DFT results

## lone Co adatom on 3% biaxially compressed Al(111)
transition-state theory on RPBE with r2SCAN+rVV10's prefactor results
remark: not checked against measurements; the adatom is metastable, as it's lower once it enters or rearranges the surface; functionals disagree on its spin; only a scale, as the barrier is under 3 kT
rate constant k_hop(400 °C) per path, easiest direction: 2.4e+11 s⁻¹

## single tungsten adatom on Cu(100) whose surface layer is a quarter Pd
transition-state theory on RPBE with r2SCAN+rVV10's prefactor results
remark: not checked against measurements; functionals disagree on its spin; the added element's arrangement is assumed
rate constant k_hop(25 °C) per path, easiest direction: 1.4 s⁻¹
rate constant k_hop(100 °C) per path, easiest direction: 420 s⁻¹
rate constant k_hop(250 °C) per path, easiest direction: 280000 s⁻¹
rate constant k_hop(400 °C) per path, easiest direction: 1e+07 s⁻¹

## a single F adatom on Ag(110)
transition-state theory on PBEsol with r2SCAN+rVV10's prefactor results
remark: the same calculation in r2SCAN+rVV10 missed its lab check on barriers; only a scale, as the barrier is under 3 kT
rate constant k_hop(100 °C) per path, easiest direction: 2.7e+11 s⁻¹
rate constant k_hop(250 °C) per path, easiest direction: 6.3e+11 s⁻¹
rate constant k_hop(400 °C) per path, easiest direction: 1e+12 s⁻¹

## isolated Cl adatom on Ru(10-10)
transition-state theory on r2SCAN+rVV10 with PBEsol's prefactor results
remark: this method missed its lab check on barriers; the slab's magnetism may be an artefact
rate constant k_hop(25 °C) per path, easiest direction: 600000 s⁻¹
rate constant k_hop(100 °C) per path, easiest direction: 1.3e+07 s⁻¹
rate constant k_hop(250 °C) per path, easiest direction: 4.3e+08 s⁻¹
rate constant k_hop(400 °C) per path, easiest direction: 3e+09 s⁻¹

## single Os adatom on clean MgO(100)
transition-state theory on r2SCAN+rVV10 results
remark: this method missed its lab check on barriers; functionals disagree on its spin
rate constant k_hop(25 °C) per path, easiest direction: 160 s⁻¹
rate constant k_hop(100 °C) per path, easiest direction: 14000 s⁻¹
rate constant k_hop(250 °C) per path, easiest direction: 2.2e+06 s⁻¹
rate constant k_hop(400 °C) per path, easiest direction: 3.8e+07 s⁻¹

## isolated Ir adatom on Pt(100)
transition-state theory on PBEsol with r2SCAN+rVV10's prefactor results
remark: the same calculation in r2SCAN+rVV10 missed its lab check on barriers; functionals disagree on its spin
rate constant k_hop(25 °C) per path, easiest direction: 6.1e-14 s⁻¹
rate constant k_hop(100 °C) per path, easiest direction: 8.4e-09 s⁻¹
rate constant k_hop(250 °C) per path, easiest direction: 0.0062 s⁻¹
rate constant k_hop(400 °C) per path, easiest direction: 11 s⁻¹

## isolated In adatom on Rh(110)
transition-state theory on PBEsol results
remark: the same calculation in r2SCAN+rVV10 missed its lab check on barriers
rate constant k_hop(25 °C) per path, easiest direction: 1.5e+06 s⁻¹
rate constant k_hop(100 °C) per path, easiest direction: 2.5e+07 s⁻¹
rate constant k_hop(250 °C) per path, easiest direction: 6e+08 s⁻¹
rate constant k_hop(400 °C) per path, easiest direction: 3.5e+09 s⁻¹

## a single S adatom on W(211)
transition-state theory on RPBE with PBEsol's prefactor results
remark: the same calculation in r2SCAN+rVV10 missed its lab check on barriers
rate constant k_hop(25 °C) per path, easiest direction: 430000 s⁻¹
rate constant k_hop(100 °C) per path, easiest direction: 1.2e+07 s⁻¹
rate constant k_hop(250 °C) per path, easiest direction: 5.2e+08 s⁻¹
rate constant k_hop(400 °C) per path, easiest direction: 4.2e+09 s⁻¹

## a single Pt adatom on Ir(100)
transition-state theory on PBEsol with r2SCAN+rVV10's prefactor results
remark: the same calculation in r2SCAN+rVV10 missed its lab check on barriers
rate constant k_hop(25 °C) per path, easiest direction: 1.6e-06 s⁻¹
rate constant k_hop(100 °C) per path, easiest direction: 0.0069 s⁻¹
rate constant k_hop(250 °C) per path, easiest direction: 98 s⁻¹
rate constant k_hop(400 °C) per path, easiest direction: 20000 s⁻¹

## lone Au adatom on 3% biaxially compressed Mo(110)
transition-state theory on RPBE with r2SCAN+rVV10's prefactor results
remark: not checked against measurements; only a scale, as the barrier is under 3 kT
rate constant k_hop(400 °C) per path, easiest direction: 2.4e+10 s⁻¹

## a single Al adatom on Ta(110) under 1.5% of biaxial tension
transition-state theory on RPBE with r2SCAN+rVV10's prefactor results
remark: not checked against measurements
rate constant k_hop(25 °C) per path, easiest direction: 210000 s⁻¹
rate constant k_hop(100 °C) per path, easiest direction: 6.5e+06 s⁻¹
rate constant k_hop(250 °C) per path, easiest direction: 3.2e+08 s⁻¹
rate constant k_hop(400 °C) per path, easiest direction: 2.8e+09 s⁻¹

## isolated Re adatom on Ti(0001)
transition-state theory on RPBE with PBEsol's prefactor results
remark: the same calculation in r2SCAN+rVV10 missed its lab check on barriers
rate constant k_hop(25 °C) per path, easiest direction: 1.3e+08 s⁻¹
rate constant k_hop(100 °C) per path, easiest direction: 9.1e+08 s⁻¹
rate constant k_hop(250 °C) per path, easiest direction: 8.1e+09 s⁻¹
rate constant k_hop(400 °C) per path, easiest direction: 2.7e+10 s⁻¹